{"compound": "cubic diamond (carbon)", "system": "Si-C pair (Si_C–C_i), charge +1, spin 1/2, about Cs symmetry, nucleus: C with 4 C at 1.51 to 1.55 Å, 2.3 Å from the atom with the most spin, mean of 2 alike", "method": "PBEsol on HSE06 geometries", "isotropic ¹³C hyperfine coupling constant [MHz]": 27.4, "axial component b of the carbon-13 hyperfine tensor (A∥ = a + 2b) [MHz]": 4.36, "atomic spin population (Voronoi partitioning) [electrons]": 0.033}
{"compound": "4H-silicon carbide", "system": "Al-F pair (Al_Si–F_i), 4H polytype, charge -1, spin 1/2, on the hexagonal site of Si, about C1 symmetry, nucleus: C with 4 Si at 1.88 to 1.89 Å, 2.8 Å from the atom with the most spin", "method": "HSE", "remark": "this charge is never the stable one", "isotropic ¹³C hyperfine coupling constant [MHz]": 21.4, "axial component b of the carbon-13 hyperfine tensor (A∥ = a + 2b) [MHz]": 6.40, "atomic spin population (Voronoi partitioning) [electrons]": 0.059, "l = 0 projected spin population in the atom's PAW sphere [electrons]": 0.004, "net p-electron spin within the atom's projector augmented-wave sphere [electrons]": 0.033}